DFT results

Calculations on Pb2AsTaS6 (C2/m) with SevenNet-l3i5 (machine-learned potential) yield a bulk modulus of 61 GPa. With MACE-MPA-0 (machine-learned potential), we obtain for Ge3Sb4 (P31c) a bulk modulus of 29 GPa. With PET-MAD-S 1.6 (machine-learned potential), we obtain for Sc2BiF9 (#65) a bulk modulus of 81 GPa. With PET-OMat-S (machine-learned potential), we obtain for MgSnBi2 (R3m) a bulk modulus of 30 GPa. Calculations on Sc6BSnSi (#174) with PET-OMat-S (machine-learned potential) yield a bulk modulus of 78 GPa. With PET-OMAD-S (machine-learned potential), we obtain for InYN2 (#123) (under 3 GPa) a bulk modulus of 174 GPa. With PET-OMat-S (machine-learned potential), we obtain for NbCo4Ni3Si4 (Pm) a bulk modulus of 190 GPa. Calculations on Ti2Co (#225) with PBE yield a bulk modulus of 131 GPa. Calculations on NiPd3FeMn3 (#44) with PET-OMat-S (machine-learned potential) (remark: not the ground state) yield a bulk modulus of 130 GPa. With SevenNet-l3i5 (machine-learned potential), we obtain for ordered CuCd0.5Zn0.5O2 (#123) a bulk modulus of 159 GPa. With rigid-ion Morse (force field), we obtain for CoMg5O6 (P3m1) a bulk modulus of 117 GPa. With PET-OMat-S+D3(BJ) (machine-learned potential), we obtain for Bi2OS2 (P4/nmm) a bulk modulus of 67 GPa. Calculations on In2CuPS2 (#119) with PBEsol yield a bulk modulus of 72 GPa. With MACE-MPA-0 (machine-learned potential), we obtain for ordered Ta0.5Nb0.5O2 (#14) a bulk modulus of 259 GPa. With PET-MAD-S 1.6 (machine-learned potential), we obtain for ordered In0.625Sc0.375N (#35) a bulk modulus of 136 GPa. With EAM (force field), we obtain for Co2PtCu (Cm) a bulk modulus of 182 GPa.